First-principles data

At the r²SCAN+D4 level, mercuric bromoiodide (space group P213) shows a volume per atom of 39.4 Å^3/atom.
At the r²SCAN level, GdRh2Si (space group R-3m) shows a volume per atom of 16.7 Å^3/atom.